Calculated properties

the Sr-In-Al compound Sr2In5Al3 (space group P-4m2, no. 115) was studied in r2SCAN, where its electronic density of states at the Fermi level N(EF) equals 0.21 per eV per atom.

Within r2SCAN, Co2NiAl3 (space group P4/mmm) is found to have an electronic density of states at the Fermi level N(EF) of 0.32 per eV per atom.

Within r²SCAN+rVV10, PuCCl (space group C2/m) is found to have an electronic density of states at the Fermi level N(EF) of 0.18 per eV per atom.

Within r2SCAN, titanium nickel boride (Ti2NiB2) (space group Cmmm, no. 65) is found to have an electronic density of states at the Fermi level N(EF) of 0.55 per eV per atom.

Within r2SCAN, CsHg3F9 (space group P6/mmm) is found to have an electronic density of states at the Fermi level N(EF) of 0.31 per eV per atom.

strontium ruthenium oxide (Sr3Ru4O12) (space group I4/mmm, no. 139) was studied in r2SCAN, where its electronic density of states at the Fermi level N(EF) equals 0.15 per eV per atom.

Within r2SCAN, the Sc-Ag-In compound ScAg2In4 (space group P4/mmm, no. 123) is found to have an electronic density of states at the Fermi level N(EF) of 0.34 per eV per atom.

the Sc-Ag-Au-Ga compound Sc4AgAu2Ga (space group R-3m, no. 166) was studied in r2SCAN, where its electronic density of states at the Fermi level N(EF) equals 0.61 per eV per atom.